Task: estimate the r2SCAN result for the molecular O<sub>2</sub> interstitial defect in a-InGaZnO<sub>4</sub> cooled at a rate of 3 K ps⁻¹ (0 charge state, spin-triplet O<sub>2</sub> molecule, neither O coordinated to a metal) (remark: a learned potential made the glass).
Answer: d(O–O) 1.213 Å, highest harmonic LVM wavenumber of the defect in a rigid host 1522 cm^-1 and ⟨q<sub>Bader</sub>⟩ of those O atoms -0.07 e